First-principles data

According to r2SCAN, In₉Ag₁₇ (Cm) has a cell volume per atom of 19.1 Å^3/atom.